{"compound": "MFM capacitor at V = 0 (film: Pca21 Hf₀.₅Zr₀.₅O₂ (111), both electrodes: Ru (0001))", "system": "6 cation planes thick, ordered alloy, hcp Ru strained to fit the film, abrupt single-domain model, polarization counted from cubic fluorite, polarized from bottom to top, with one added H atom in the bottom electrode, one per 45 Å², neutral cell, planes counted from the interface that the polarization points away from", "method": "r2SCAN+rVV10", "remark": "not checked against measurements", "mean cation Bader charge q_Bader in cation plane 1 [e]": 2.57, "mean cation Bader charge q_Bader in cation plane 2 [e]": 2.67, "mean cation Bader charge q_Bader in cation plane 3 [e]": 2.67, "mean cation Bader charge q_Bader in cation plane 4 [e]": 2.67, "mean cation Bader charge q_Bader in cation plane 5 [e]": 2.67, "mean cation Bader charge q_Bader in cation plane 6 [e]": 2.52}
{"compound": "a shorted capacitor of polar (Pca21) Hf0.5Zr0.5O2 (001) between Mo(110) electrodes", "system": "8 cation planes thick, ordered alloy, bcc Mo strained to fit the film, abrupt single-domain model, polarization counted from cubic fluorite, with La in place of all the outermost cations and 1/2 O removed for each outermost cation at its top interface, polarized away from the top interface, planes counted from the interface that the polarization points away from", "method": "r2SCAN+rVV10", "remark": "not checked against measurements", "mean cation Bader charge q_Bader in cation plane 1 [e]": 1.98, "mean cation Bader charge q_Bader in cation plane 2 [e]": 2.65, "mean cation Bader charge q_Bader in cation plane 3 [e]": 2.67, "mean cation Bader charge q_Bader in cation plane 4 [e]": 2.67, "mean cation Bader charge q_Bader in cation plane 5 [e]": 2.67, "mean cation Bader charge q_Bader in cation plane 6 [e]": 2.67}
{"compound": "W(110)/w-AlN(0001)/W(110) capacitor in short circuit", "system": "8 cation planes thick, bcc W strained to fit the film, abrupt single-domain model, polarized from bottom to top, with one N moved from the film's outermost layer into the electrode at the bottom interface, one per 42 Å², neutral cell, planes counted from the interface that the polarization points away from", "method": "r2SCAN+rVV10", "remark": "not checked against measurements", "mean cation Bader charge q_Bader in cation plane 1 [e]": 2.10, "mean cation Bader charge q_Bader in cation plane 2 [e]": 2.40, "mean cation Bader charge q_Bader in cation plane 3 [e]": 2.40, "mean cation Bader charge q_Bader in cation plane 4 [e]": 2.40, "mean cation Bader charge q_Bader in cation plane 5 [e]": 2.40, "mean cation Bader charge q_Bader in cation plane 6 [e]": 2.40}
{"compound": "a shorted capacitor of wurtzite AlN (0001) between Al(111) electrodes", "system": "8 cation planes thick, fcc Al strained to fit the film, abrupt single-domain model, polarized from bottom to top, with one N moved from the film's outermost layer into the electrode at the top interface, one per 58 Å², neutral cell, planes counted from the interface that the polarization points away from", "method": "r2SCAN+rVV10", "remark": "not checked against measurements; an electrode reconstructed", "mean cation Bader charge q_Bader in cation plane 1 [e]": 2.40, "mean cation Bader charge q_Bader in cation plane 2 [e]": 2.40, "mean cation Bader charge q_Bader in cation plane 3 [e]": 2.40, "mean cation Bader charge q_Bader in cation plane 4 [e]": 2.40, "mean cation Bader charge q_Bader in cation plane 5 [e]": 2.40, "mean cation Bader charge q_Bader in cation plane 6 [e]": 2.40}
{"compound": "MFM capacitor at V = 0 (film: Pca21 Hf₀.₅Zr₀.₅O₂ (001), both electrodes: W (110))", "system": "8 cation planes thick, ordered alloy, bcc W strained to fit the film, abrupt single-domain model, polarization counted from cubic fluorite, with 1/2 F added for each outermost cation at its top interface, polarized away from the top interface, planes counted from the interface that the polarization points away from", "method": "r2SCAN+rVV10", "remark": "not checked against measurements", "mean cation Bader charge q_Bader in cation plane 1 [e]": 2.58, "mean cation Bader charge q_Bader in cation plane 2 [e]": 2.67, "mean cation Bader charge q_Bader in cation plane 3 [e]": 2.67, "mean cation Bader charge q_Bader in cation plane 4 [e]": 2.67, "mean cation Bader charge q_Bader in cation plane 5 [e]": 2.67, "mean cation Bader charge q_Bader in cation plane 6 [e]": 2.67}
{"compound": "short-circuited Cu(111)/ZrO₂(111)/Cu(111) capacitor with the film in the ferroelectric Pca2_1 phase", "system": "6 cation planes thick, fcc Cu strained to fit the film, abrupt single-domain model, polarization counted from cubic fluorite, planes counted from the interface that the polarization points away from", "method": "r2SCAN+rVV10", "remark": "not checked against measurements; the electrode is strained by up to 5.3%", "mean cation Bader charge q_Bader in cation plane 1 [e]": 2.63, "mean cation Bader charge q_Bader in cation plane 2 [e]": 2.69, "mean cation Bader charge q_Bader in cation plane 3 [e]": 2.69, "mean cation Bader charge q_Bader in cation plane 4 [e]": 2.69, "mean cation Bader charge q_Bader in cation plane 5 [e]": 2.69, "mean cation Bader charge q_Bader in cation plane 6 [e]": 2.57}
{"compound": "short-circuited Al(111)/ZrO₂(111)/Al(111) capacitor with the film in the ferroelectric Pca2_1 phase", "system": "6 cation planes thick, fcc Al strained to fit the film, abrupt single-domain model, polarization counted from cubic fluorite, planes counted from the interface that the polarization points away from", "method": "r2SCAN+rVV10", "remark": "not checked against measurements", "mean cation Bader charge q_Bader in cation plane 1 [e]": 2.61, "mean cation Bader charge q_Bader in cation plane 2 [e]": 2.68, "mean cation Bader charge q_Bader in cation plane 3 [e]": 2.68, "mean cation Bader charge q_Bader in cation plane 4 [e]": 2.68, "mean cation Bader charge q_Bader in cation plane 5 [e]": 2.68, "mean cation Bader charge q_Bader in cation plane 6 [e]": 2.47}
{"compound": "short-circuited CoAl(001)/wz-AlN(0001)/CoAl(001) heterostructure with each electrode terminated by its Co plane", "system": "CsCl-structure CoAl strained onto a film of 8 cation planes, atomically abrupt contacts, single-domain state, plane numbering follows the polarization direction", "method": "r2SCAN+rVV10", "remark": "not checked against measurements", "mean cation Bader charge q_Bader in cation plane 1 [e]": 2.40, "mean cation Bader charge q_Bader in cation plane 2 [e]": 2.40, "mean cation Bader charge q_Bader in cation plane 3 [e]": 2.40, "mean cation Bader charge q_Bader in cation plane 4 [e]": 2.40, "mean cation Bader charge q_Bader in cation plane 5 [e]": 2.40, "mean cation Bader charge q_Bader in cation plane 6 [e]": 2.40}
{"compound": "SrRuO₃/t-BaTiO₃ (P4mm)/SrRuO₃ (001) junction with SrO-terminated electrodes at zero bias (short circuit)", "system": "9 cation planes thick, ending in TiO2, cubic perovskite SrRuO3 strained to fit the film, abrupt single-domain model, polarity named as it started, planes counted from the interface that the polarization points away from", "method": "r2SCAN+rVV10", "remark": "not checked against measurements; the film lost most of its polarization as it relaxed", "mean cation Bader charge q_Bader in cation plane 1 [e]": 2.30, "mean cation Bader charge q_Bader in cation plane 2 [e]": 1.56, "mean cation Bader charge q_Bader in cation plane 3 [e]": 2.31, "mean cation Bader charge q_Bader in cation plane 4 [e]": 1.56, "mean cation Bader charge q_Bader in cation plane 5 [e]": 2.31, "mean cation Bader charge q_Bader in cation plane 6 [e]": 1.56}
{"compound": "wurtzite AlN(0001) capacitor with shorted MoSi₂(110) electrodes", "system": "8 cation planes thick, tetragonal MoSi2 strained to fit the film, abrupt single-domain model, polarized from bottom to top, with one N moved from the film's outermost layer into the electrode at the bottom interface, one per 75 Å², neutral cell, planes counted from the interface that the polarization points away from", "method": "r2SCAN+rVV10", "remark": "not checked against measurements; an electrode reconstructed", "mean cation Bader charge q_Bader in cation plane 1 [e]": 2.35, "mean cation Bader charge q_Bader in cation plane 2 [e]": 2.40, "mean cation Bader charge q_Bader in cation plane 3 [e]": 2.40, "mean cation Bader charge q_Bader in cation plane 4 [e]": 2.40, "mean cation Bader charge q_Bader in cation plane 5 [e]": 2.40, "mean cation Bader charge q_Bader in cation plane 6 [e]": 2.40}
{"compound": "metal-ferroelectric-metal stack of (001)-oriented P4mm PbTiO₃ and Pt(001) electrodes at zero bias", "system": "21 cation planes thick, ending in TiO2, fcc Pt strained to fit the film, abrupt single-domain model, planes counted from the interface that the polarization points away from", "method": "r2SCAN+rVV10", "remark": "not checked against measurements", "mean cation Bader charge q_Bader in cation plane 1 [e]": 2.23, "mean cation Bader charge q_Bader in cation plane 2 [e]": 1.44, "mean cation Bader charge q_Bader in cation plane 3 [e]": 2.29, "mean cation Bader charge q_Bader in cation plane 4 [e]": 1.43, "mean cation Bader charge q_Bader in cation plane 5 [e]": 2.29, "mean cation Bader charge q_Bader in cation plane 6 [e]": 1.43}
{"compound": "short-circuited WN(0001)/Al₀.₆₇Sc₀.₃₃N(0001)/WN(0001) capacitor with a wurtzite film and N-terminated electrodes", "system": "8 cation planes thick, ordered alloy with zigzag chains of the rarer cation, NiAs-type WN strained to fit the film, abrupt single-domain model, planes counted from the interface that the polarization points away from", "method": "r2SCAN+rVV10", "remark": "not checked against measurements; an electrode reconstructed", "mean cation Bader charge q_Bader in cation plane 1 [e]": 2.24, "mean cation Bader charge q_Bader in cation plane 2 [e]": 2.23, "mean cation Bader charge q_Bader in cation plane 3 [e]": 2.23, "mean cation Bader charge q_Bader in cation plane 4 [e]": 2.23, "mean cation Bader charge q_Bader in cation plane 5 [e]": 2.23, "mean cation Bader charge q_Bader in cation plane 6 [e]": 2.23}